Simulation summary

Dy2Ge6O2Se7 in P-3m1, no. 164 by rev-vdW-DF2 => mass density 6.30 g/cc, energy relative to competing phases 30 meV per atom